Calculated properties

Rh9La3B2Ge (space group P-3m1), V_{B}^{0}, calculated in a cell of 30 atoms; r2SCAN; electronic DOS in a window of about ±0.4 eV centered on the Fermi energy 0.702 states/eV per atom
ScHfN2 (space group P63/mmc), neutral B interstitial, 32-atom cell; PBEsol; electronic DOS in a window of about ±0.4 eV centered on the Fermi energy 0.235 states/eV per atom
Al5PtMg (space group P4/mmm), Pb_{Al} (11-fold site), 1 of 20 replaced; HSE06; electronic DOS in a window of about ±0.4 eV centered on the Fermi energy 0.280 states/eV per atom
Sc4SiS3 (space group I4/mmm), P substituting for S (site 1 of 2), 1 in 12; r2SCAN; electronic DOS in a window of about ±0.4 eV centered on the Fermi energy 0.338 states/eV per atom